Within HSE06 ΔSCF, an O atom (bonded to 3 Hf at 1.99 to 2.14 Å; 2.2 Å from the defect's centre; 5.0 Å into the amorphous HfO2 from the other interface) at interstitial H (charge -1; 5.2 Å into the amorphous HfO2 from the interface) in a stack of a-HfO2-coated a-SiO2 (remark: atoms' shifts narrowly missed their lab check; one small model of the interface; includes a wider rearrangement of the stack) is found to have a core-level O 1s binding-energy shift (relative to the same atom without the defect) of -0.18 eV. Intact adsorbed CoCp2 on bare NiSi(010), in the setting Pnma, whose b is the shortest axis (coverage 0.89 per nm²) was studied in r2SCAN on r2SCAN+rVV10 geometries (remark: the thin slab distorts; the surface is metastable, as it has a lower form; partly dissociated, with a bond stretched by over 18%; a bond of the surface opens), where its work function with the adsorbate equals 3.83 eV.